Calculated properties

At the RPBE on r²SCAN geometries level, vacancy-assisted Fe migration in tetragonal copper dialuminide (space group I4/mcm) (substitutional on the Al site, paired with V_Al) (remark: not checked against measurements; an upper bound; a lower path may be missing; activation energies built on it missed their lab check) shows a migration energy in the (110) plane of 0.74 eV, an Em (3D), upper bound of 0.95 eV and a highest saddle-point energy for solute jumps, relative to the most stable solute–vacancy pair of 0.68 eV.
At the r²SCAN + a Boltzmann size-effect model level, CaNiN (space group P42/mmc) (averaged over orientations, single crystal with fully diffuse surfaces) (remark: not checked against measurements; its bulk resistivity comes from a calculation that missed its lab check) shows a film resistivity ρ at t = 5 nm, T = 295 K of 188 uOhm cm, a film resistivity ρ at t = 10 nm, T = 295 K of 119 uOhm cm, a film resistivity ρ at t = 20 nm, T = 295 K of 80.6 uOhm cm and a film resistivity ρ at t = 50 nm, T = 295 K of 55.0 uOhm cm.
According to HISS, an O vacancy near the interface of amorphous Al2O3 on amorphous InGaZnO4 (1.6 Å into the amorphous InGaZnO4 from interface 2, at a site bonded to 2 In + 2 Zn) (remark: one site in one model; the glass itself may hold the carrier; includes a wider rearrangement of the stack; not converged with the cell's size; a lower structure may be missing; the same calculation in HSE06 missed its lab check) has a +2/0 trap level above the valence band edge of amorphous InGaZnO4 of 3.37 eV.
At the LDA + Landauer transport level, the Cu(111) (A1)/RuAl(110) (CsCl prototype) heterojunction (listed bottom to top, 18:8 surface-cell match, strain ≤ 1.3%, close-packed rows parallel) (remark: the same calculation in r2SCAN missed its lab check on sharp joins of pure metals; an idealized interface; its magnetic state is unsure) shows a RA of 0.997 fΩ m², an average reflection probability R for electrons incident from the lower Cu side of 50.6 %, a R̄ for electrons incident from the upper RuAl of 59.5 % and an areal Landauer conductance of 0.5522 ×10¹⁵ S/m².
At the PBEsol ΔSCF on r²SCAN+rVV10 geometries level, a Hf atom (in C3H11HfO6Ti; bonded to 4 O, and to 2 O of the surface) of the adsorbed product of the step Hf-O-H* + Ti(OMe)4 → Hf-O-Ti(OMe)3* + MeOH (earlier: HfCl4 binds at O-H and loses Cl as HCl, then H2O replaces the grafted group's Cl with OH, releasing HCl (three times)) on low-cristobalite SiO2 (101) facet terminated by single silanols at 4.9/nm² (coverage = 0.61/nm2) (remark: its lab check passed, but had no case like this; its calibration, in a metal, may not carry over; the product may have lower forms; less sure for a transition metal in a compound) shows a Hf 4f7/2 core ionization energy (relative to the vacuum level of the surface with no adsorbate, calibrated using one experimental peak) of 22.08 eV.
According to PBEsol ΔSCF on r²SCAN+rVV10 geometries, a surface Mo atom (bonded to H, O and 10 Mo, and to C of the adsorbate; 1.0 Å below the adsorbate-free surface's top heavy atom) beside intact adsorbed GaMe3 on 0.5 ML O(3-fold hollow)/Mo(110)-(2×1) (coverage = 0.89/nm2) (remark: its lab check passed, but had no case like this; at best metastable, as a reacted form is lower) has a Mo 3d5/2 binding energy (referenced to the Fermi level, calibrated to one measured line) of 228.14 eV and a ΔBE(Mo 3d5/2) vs. the substrate peak of 0.24 eV.
According to ωB97X-D3(BJ), gaseous ZrCl3(OiPr)⁺ (doublet, cation of: trichloro(isopropoxo)zirconium) has a Hirshfeld charge of the zirconium atom of 0.76 e, a Hirshfeld atomic charge of each Cl of -0.09 e, a Hirshfeld charge of the isopropoxy group of 0.51 e, a Hirshfeld spin population ρ_spin(Zr) of 0.01, a Hirshfeld spin population per Cl atom of 0.00 and a Hirshfeld spin on the isopropoxo ligand of 0.96.
According to LAK on r²SCAN geometries, an O atom (bonded to 1 Ga and 3 Zn; 3.51 Å from the defect) at interstitial H (charge -1; as a hydroxyl; nearest metals Zn at 2.4 Å, Zn at 2.4 Å, Zn at 2.6 Å, Ga at 2.7 Å and Ga at 2.8 Å) in amorphous In-Ga-Zn oxide (In:Ga:Zn = 1:3:6) (remark: such values missed their lab check; a learned potential made the glass; metals trap two of the electrons, and in HSE06 such forms are almost never as stable as charge +1; includes a lasting rearrangement of the glass) has a C_Q (e²qQ/h) of ¹⁷O of 2.70 MHz.
At the r²SCAN+rVV10 level, layered hexagonal (held flat) AlN with Zn on 8.33% of the cation sites and Si on 8.33% of the cation sites (clamped to the wurtzite phase's (0001) plane at 0% biaxial strain, one quasi-random Al40Zn4Si4N48 cell) (remark: not checked against measurements) shows an a-axis lattice constant of 3.101 Å and a c-axis lattice constant of 4.468 Å.
At the r²SCAN+rVV10 level, an Al atom (in C2H6Al; bonded to 2 C, and to F of the surface) of reacted AlMe3 (split into C2H6AlF (with F from the slab, with no bond to the surface) and CH3 (on Si)) on β-Si3N4(0001) with 6.0 F and 6.0 NH per nm² (coverage 0.67 per nm²) (remark: other products may be lower) shows an aluminum–carbon bond length of 1.94 Å, an adsorbate–substrate bond distance d(Al–F) of 1.69 Å and a height z (z = 0 at the top heavy atom of the adsorbate-free surface) of 2.1 Å.
According to rev-vdW-DF2//r²SCAN+rVV10, the reaction SiH2Cl2(g) → SiH2Cl* + Cl* (dissociative adsorption) at two neighbouring atoms of a step's edge (bare Si and bare Si) on otherwise hydrogen-terminated Si(001) 2x1 surface with non-rebonded SB-type steps (cell cross-section 4.73 nm² parallel to the surface) (remark: r2SCAN+rVV10 missed its lab check on barriers; a spin crossing wasn't calculated) has a barrier height referenced to the adsorbed state of 0.08 eV, a transition-state energy relative to the separated reactants of -0.27 eV, a reverse barrier of 2.05 eV and an overall activation energy, largest rise from any state to a later one of 0.08 eV.
According to LAK, tetragonal Ru5Nb3B2 (space group P4/mbm) (r2SCAN lattice parameters and atomic positions) has a product of bulk resistivity and electron mean free path for current along a, with constant mean free path of 101 ×10⁻¹⁶ Ω m², a ρλ along the c axis at constant λ of 14.3 ×10⁻¹⁶ Ω m² and a product of bulk resistivity and electron mean free path ρ0λ (constant λ, conductivity averaged over directions) of 33.5 ×10⁻¹⁶ Ω m².
At the transition-state theory on rev-vdW-DF2//r²SCAN+rVV10 (no better than guessing on published processes) level, the initial uptake of RuO4 after the inhibitor 1,2,4-triazole (100 Pa; a full layer wherever it stays) on Cu(111) (bare) versus SiOCH, represented by methylated amorphous SiO2 with 2.8 Si–CH3 and 1.4 OH per nm² (partial pressure of the precursor: 10 Pa) (remark: this method missed its lab check on sticking probabilities; first steps on ideal surfaces, not a film's selectivity; one patch of a glass that a learned potential made; the limits are for a further step that takes 1 s or no time; the slab may have a lower form; this approach missed its lab check on selectivity; uptake on Cu(111) is rough; uptake on SiOCH may be too low) shows a lower estimate of log10 of the relative uptake rate, Cu(111) vs. SiOCH, at T = 350 °C of 3.6 and a log10(uptake rate on Cu(111) / uptake rate on SiOCH) at 350 °C, upper limit of 5.8.
At the LAK with a full core hole on r²SCAN geometries level, an O atom (neighbours Ga at 1.83 Å (which has 4 O), Zn at 1.91 Å (4 O), Zn at 1.94 Å (4 O), Zn at 2.50 Å (5 O)) in amorphous In-Ga-Zn oxide (In:Ga:Zn = 1:1:2) (defect-free, quenched sample 1, rearranged to a lower form, 1 eV broadening, energy scale calibrated to ZnO's measured peak) (remark: such values missed their lab check; a learned potential made the glass) shows an onset energy of the oxygen K-edge NEXAFS spectrum at the 0.25 Mb level of 532.44 eV, a normalized first moment of the O K-edge XAS spectrum over 528–548 eV of 538.53 eV, an O K-edge XANES peak energy (peak 1 of 3) of 534.5 eV, a photon energy of O K-edge absorption peak 2 of 3 of 536.7 eV and a photon energy at the 3rd of 3 O K-edge absorption maxima of 544.1 eV.
At the DFT (PBEsol) level, B at the coincidence interface between Ru(0001) and β-Si3N4(0001) (one impurity atom per 1.58 nm², near-coincidence match of 25:3 surface cells, in-plane rotation 30°, misfit accommodated by straining Si3N4 2.6% and 2.6%) (remark: the same calculation in r2SCAN missed its lab check; an idealized interface, with no sites tried inside the Si3N4; includes a transfer of charge that parted faces wouldn't have) shows a free-surface minus interface segregation energy per solute atom (Rice-Wang, negative = embrittling), with the solute on the Si3N4 fracture surface of 1.31 eV.
At the r²SCAN+rVV10 level, HF adsorbed on OH-terminated amorphous HfO2 (6.7 OH nm⁻²) (coverage 0.84 per nm², reacted: split into F (on Hf) and H (on O), 1 F-H bond opened) (remark: not checked against measurements; one small patch, and a learned potential made the glass; other products may be lower) shows a reactive adsorption energy from the gas (negative if exothermic) of -1.55 eV.